First-principles data

The (010) surface of PtSeTe (P21/m) (9.8 Å film) was studied in HSE06 hybrid DFT, where its density of states N(E) averaged over approximately EF ± 0.2 eV equals 0.246 states/eV per atom.
The (1 1 0) face of Ag9Cu (P4/m, No. 83) (9.0 Å film) was studied in r2SCAN+SOC, where its density of states N(E) averaged over approximately EF ± 0.2 eV equals 0.294 states/eV per atom.
The (1 1 0) face of TiPdNiSn (F-43m, No. 216) (11.0 Å film) was studied in r2SCAN+rVV10, where its density of states N(E) averaged over approximately EF ± 0.2 eV equals 0.836 states/eV per atom.
The (11-20) face of BaYPt2P2 (P-3m1, No. 164) (10.3 Å film) was studied in WC, where its density of states N(E) averaged over approximately EF ± 0.2 eV equals 0.513 states/eV per atom.
The (11-20) face of Co2Cu3Al2 (R3m, No. 160) (5.2 Å film) was studied in DFT (PBEsol), where its density of states N(E) averaged over approximately EF ± 0.2 eV equals 0.842 states/eV per atom and its largest atomic spin magnetic moment equals 1.841 μB.
The (100) surface of HfCu2Si2 (I4/mmm) (3.7 Å film) was studied in r2SCAN+SOC, where its density of states N(E) averaged over approximately EF ± 0.2 eV equals 0.640 states/eV per atom.
The (010) surface of Ti2Pt3 (Cmcm) (7.1 Å film) was studied in rev-vdW-DF2, where its density of states N(E) averaged over approximately EF ± 0.2 eV equals 0.656 states/eV per atom.
Within HSE06 hybrid DFT, a slab model of the (10-10) surface of Fe3Sn (about 9 Å thick) is found to have a density of states N(E) averaged over approximately EF ± 0.2 eV of 0.266 states/eV per atom, a degree of spin polarisation around EF of -27.88 % and a largest atomic spin magnetic moment of 3.044 μB.
Within r2SCAN meta-GGA, Mg2LaInSi (I4mm, No. 107) is found to have a density of states N(E) averaged over approximately EF ± 0.2 eV of 0.538 states/eV per atom.
Within DFT (PBEsol), the (110) surface of HfTiNbSn (P4mm) (7.4 Å film) is found to have a density of states N(E) averaged over approximately EF ± 0.2 eV of 0.948 states/eV per atom.
The (0 0 1) face of Cu2Ge (P4/nmm, No. 129) (11.9 Å film) was studied in HISS (remark: doubtful), where its density of states N(E) averaged over approximately EF ± 0.2 eV equals 0.300 states/eV per atom.
A slab model of the (100) surface of Zr2Ge (about 8 Å thick, with Sn for the outermost Ge) was studied in r2SCAN meta-GGA, where its density of states N(E) averaged over approximately EF ± 0.2 eV equals 1.077 states/eV per atom.
The (110) surface of Ag2Al (P4/nmm) (8.1 Å film) was studied in AM05 (remark: doubtful), where its density of states N(E) averaged over approximately EF ± 0.2 eV equals 0.347 states/eV per atom.
Within BEEF-vdW, the (1 1 0) face of Ti4AgZn (P4/mmm, No. 123) (4.2 Å film) is found to have a density of states N(E) averaged over approximately EF ± 0.2 eV of 1.497 states/eV per atom.
ordered Hf0.2Zr0.4Ti0.4N (Immm, No. 71) was studied in DFT (PBEsol), where its density of states N(E) averaged over approximately EF ± 0.2 eV equals 0.393 states/eV per atom, its modulus of rigidity (Hill average) equals 171.2 GPa, its E_VRH equals 425.7 GPa, its isotropic Poisson ratio (VRH) equals 0.243, its aggregate compressional wave velocity VP equals 7.896 km/s and its transverse elastic wave velocity in the polycrystal equals 4.600 km/s.
Within r2SCAN meta-GGA, Ca3Pt4Ga2 (C2/m, No. 12) (remark: doubtful) is found to have a density of states N(E) averaged over approximately EF ± 0.2 eV of 0.440 states/eV per atom.